Calculated properties

MoReS₂Te₂ (No. 44), Te-site As (As_Te) (next to 2 Mo and 1 Re), doped with 12.5% arsenic by DFT-r2SCAN => average DOS within approximately ±0.4 eV of the Fermi level 0.340 states/eV per atom